| Compound | Space group | Functional | Remark | Result | expt. |
|---|---|---|---|---|---|
| Mg2CdZnO4 | Pmm2 | r²SCAN | - | density 5.768 g/cm³; mean distance to the nearest neighbour 2.124 Å; lattice constant a 3.068 Å; lattice constant b 4.378 Å; lattice constant c 6.225 Å; mean distance from Mg to its 6 nearest neighbours 2.141 Å | - |
| trigonal ordered Ba0.75Sr0.25MnO3 | No. 164 | GGA-PBE | not the ground state | density 5.851 g/cm³; mean distance to the nearest neighbour 2.110 Å; lattice constant a 5.662 Å; lattice constant c 9.316 Å; mean distance from Sr to its 12 nearest neighbours 2.891 Å; mean distance from Ba to its 12 nearest neighbours 2.862 Å | - |
| tetragonal PbSnS2 | No. 123 | GGA-PBEsol | - | density 6.540 g/cm³; mean distance to the nearest neighbour 2.914 Å; mean distance from Pb to its 6 nearest neighbours 2.915 Å; mean distance from Sn to its 6 nearest neighbours 2.915 Å | PbSnS2 (teallite, Pnma): density 6.567 g/cm³ (calculated from X-ray cell) |
| tetragonal ZrHfLaNaO6 | No. 82 | r²SCAN | - | density 6.555 g/cm³; mean distance to the nearest neighbour 2.163 Å; lattice constant a 5.678 Å; lattice constant c 8.292 Å; mean distance from Hf to its 6 nearest neighbours 2.066 Å; mean distance from Zr to its 6 nearest neighbours 2.089 Å | - |
| Bi3SbS2Te3Se | Cm | r²SCAN+D3(BJ) | - | density 6.947 g/cm³; mean distance to the nearest neighbour 2.869 Å; lattice constant a 20.03 Å; lattice constant b 4.203 Å; lattice constant c 7.286 Å; β of the conventional cell 96.57 ° | - |
| monoclinic ordered Al0.2In0.6Ga0.2P0.6As0.4 | No. 6 | GGA-PBEsol | - | density 4.679 g/cm³; mean distance to the nearest neighbour 2.472 Å; lattice constant a 7.073 Å; lattice constant b 4.101 Å; lattice constant c 16.90 Å; β of the conventional cell 97.92 ° | - |
| orthorhombic ordered Pb3Cd0.5Hg0.5SeTe3 | No. 44 | GGA-PBEsol | - | density 8.128 g/cm³; mean distance to the nearest neighbour 2.905 Å; lattice constant a 9.039 Å; lattice constant b 12.17 Å; lattice constant c 9.214 Å; mean distance from Hg to its 4 nearest neighbours 2.898 Å | - |
| ZnCdSc4O8 | R3m | GGA-PBEsol | - | density 4.579 g/cm³; mean distance to the nearest neighbour 2.021 Å; lattice constant a 6.296 Å; lattice constant c 15.39 Å; mean distance from Cd to its 4 nearest neighbours 2.304 Å; mean distance from Zn to its 4 nearest neighbours 2.025 Å | - |
| orthorhombic ordered Na0.5Li0.5Ba0.5Ca2.5N | No. 38 | GGA-PBEsol | - | density 2.185 g/cm³; mean distance to the nearest neighbour 2.661 Å; lattice constant a 6.267 Å; lattice constant b 7.229 Å; lattice constant c 13.27 Å; mean distance from Ba to its 2 nearest neighbours 2.765 Å | - |
| rhombohedral RuScCaSrO6 | No. 146 | GGA-PBE | - | density 4.845 g/cm³; mean distance to the nearest neighbour 2.074 Å; mean distance from Sr to its 12 nearest neighbours 2.838 Å; mean distance from Ca to its 12 nearest neighbours 2.831 Å | - |
| rhombohedral ordered Sr0.5Ca1.5ScRuO6 | No. 146 | GGA-PBE | - | density 4.605 g/cm³; mean distance to the nearest neighbour 2.062 Å; lattice constant a 5.636 Å; lattice constant c 27.21 Å; mean distance from Sr to its 12 nearest neighbours 2.833 Å; mean distance from Ca to its 12 nearest neighbours 2.818 Å | - |
| Mg2Zn2SiGeO8 | Cm | r²SCAN | - | density 4.492 g/cm³; mean distance to the nearest neighbour 1.805 Å; lattice constant a 10.35 Å; lattice constant b 5.966 Å; lattice constant c 4.888 Å; β of the conventional cell 90.17 ° | - |
| trigonal NiCuSe2 | No. 156 | GGA-PBEsol | - | density 6.455 g/cm³; mean distance to the nearest neighbour 2.321 Å; lattice constant a 3.759 Å; lattice constant c 17.67 Å; mean distance from Se to its 4 nearest neighbours 2.365 Å | - |
| Na2MgCl4 | Pbam | GGA-PBEsol | - | density 2.300 g/cm³; mean distance to the nearest neighbour 2.572 Å; lattice constant a 6.872 Å; lattice constant b 11.77 Å; lattice constant c 3.786 Å; mean distance from Mg to its 6 nearest neighbours 2.517 Å | - |
| HfTa3Se3O5 | Pmm2 | GGA-PBEsol | - | density 9.167 g/cm³; mean distance to the nearest neighbour 2.152 Å; lattice constant a 3.203 Å; lattice constant b 6.627 Å; lattice constant c 8.862 Å; mean distance from O to its 3 nearest neighbours 2.083 Å | - |
| trigonal ordered Mg0.25Zn0.75I2 | No. 164 | rev-vdW-DF2 | - | density 5.257 g/cm³; mean distance to the nearest neighbour 2.866 Å; lattice constant a 8.161 Å; lattice constant c 6.768 Å; mean distance from Mg to its 6 nearest neighbours 2.904 Å; mean distance from Zn to its 6 nearest neighbours 2.864 Å | - |